1. ordered Hf0.5Zr0.5O2 in Cmmm, Ta-on-Zr substitution, with the pure elements as reservoirs: rev-vdW-DF2 with HSE06 band edges (remark: not checked against measurements) defect formation energy at mid-gap 1.13 eV, preferred defect charge q with the electron chemical potential at mid-gap 1 e
2. c-boron arsenide, Sn-on-B substitution, with the pure elements as reservoirs: r2SCAN with HSE06 band edges (remark: not converged with the cell's size; not checked against measurements) defect formation energy at mid-gap 3.78 eV, preferred defect charge q with the electron chemical potential at mid-gap 1 e
3. zinc blende aluminum antimonide, Ta-on-Al substitution, with the pure elements as reservoirs: r2SCAN+rVV10 with HSE06 band edges (remark: not checked against measurements) defect formation energy at mid-gap 2.94 eV, preferred defect charge q with the electron chemical potential at mid-gap 0.00 e
4. rutile titanium dioxide, Ag-on-Ti substitution, with the pure elements as reservoirs: r2SCAN with HSE06 band edges (remark: not checked against measurements) defect formation energy at mid-gap 10.42 eV, preferred defect charge q with the electron chemical potential at mid-gap -2 e
5. diamond cubic Si in Fd-3m, Sn on Si's site, with the pure elements as reservoirs: r2SCAN with HSE06 band edges (remark: not checked against measurements) defect formation energy at mid-gap 0.66 eV, preferred defect charge q with the electron chemical potential at mid-gap 0.00 e
6. Si2CN4 (silicon carbodiimide nitride) in Aea2, interstitial Al atom, with the pure elements as reservoirs: HSE06 (remark: a lower state may be missing; not checked against measurements) defect formation energy at mid-gap 2.32 eV, preferred defect charge q with the electron chemical potential at mid-gap 0.00 e, formation energy at the VBM for charge state +3 -4.47 eV, formation energy at the VBM for charge state +1 -0.37 eV, formation energy at the VBM for charge state 0 2.32 eV, formation energy at the VBM for charge state -1 5.54 eV
7. A-type lanthana, Se-on-O substitution, on the 1a site with 6 La + 6 O neighbours at a mean 2.94 Å, with the pure elements as reservoirs: r2SCAN with HSE06 band edges (remark: not checked against measurements) defect formation energy at mid-gap 3.24 eV, preferred defect charge q with the electron chemical potential at mid-gap 0.00 e
8. cubic yttria in Ia-3, Mo-on-Y substitution, on the 8a site with 6 O neighbours at a mean 2.28 Å, with the pure elements as reservoirs: HSE06 (remark: a hybrid suits this metal reservoir poorly; not checked against measurements) defect formation energy at mid-gap 5.22 eV, preferred defect charge q with the electron chemical potential at mid-gap 1 e, formation energy at the VBM for charge state +3 -2.04 eV, formation energy at the VBM for charge state +2 -0.21 eV, formation energy at the VBM for charge state +1 2.39 eV, formation energy at the VBM for charge state 0 5.62 eV
9. CuAu-ordered Ga0.5Al0.5As, interstitial Au atom, an ordered alloy, with the pure elements as reservoirs: rev-vdW-DF2 with HSE06 band edges (remark: a lower state may be missing; not checked against measurements) defect formation energy at mid-gap 2.43 eV, preferred defect charge q with the electron chemical potential at mid-gap 1 e
10. 2H-molybdenum ditelluride, Sb-on-Mo substitution, with the pure elements as reservoirs: rev-vdW-DF2 with HSE06 band edges (remark: not checked against measurements) defect formation energy at mid-gap 3.06 eV, preferred defect charge q with the electron chemical potential at mid-gap -1 e
11. rhombohedral molybdenum disulphide, P-on-S substitution, on the 3a site with 3 Mo neighbours at a mean 2.40 Å, with the pure elements as reservoirs: rev-vdW-DF2 with HSE06 band edges (remark: not checked against measurements) defect formation energy at mid-gap 1.15 eV, preferred defect charge q with the electron chemical potential at mid-gap -1 e
12. hexagonal germania, Sn-on-Ge substitution, with the pure elements as reservoirs: r2SCAN with HSE06 band edges (remark: not checked against measurements) defect formation energy at mid-gap 0.93 eV, preferred defect charge q with the electron chemical potential at mid-gap 0.00 e